HSE06 gives F on O's site next to interstitial H in α-quartz SiO2 (P3221) (charge -1, spin 1/2, about C1 symmetry, nucleus: Si with 1 H at 1.63 Å, 3 O at 1.67 to 1.71 Å, 1 F at 1.68 Å and 1 Si at 2.58 Å, 2.58 Å from the atom with the most spin) (remark: this charge is never the stable one) a ∫(ρ↑ − ρ↓) dV over the atom's Voronoi cell of 0.110 electrons, a Ns↑ − Ns↓ in the atom's PAW sphere of -0.002 electrons, a local p-channel spin population (PAW-sphere projection) of 0.020 electrons and a d-projected spin magnetization within the atom's PAW sphere of 0.025 electrons. PBEsol on HSE06 geometries gives the vacancy–vacancy complex (V_O–V_O) in ordered Hf0.5Zr0.5O2 (Pc) (polar orthorhombic phase, Hf and Zr in alternate (001) planes, charge -1, spin 1/2, on the O site with 2 Hf and 2 Zr at a mean 2.19 Å and the O site with 2 Hf and 2 Zr at a mean 2.19 Å, about C1 symmetry, nucleus: Hf with 5 O at 2.03 to 2.21 Å, 3.31 Å from the atom with the most spin) (remark: this charge is never the stable one) a ∫(ρ↑ − ρ↓) dV over the atom's Voronoi cell of 0.075 electrons.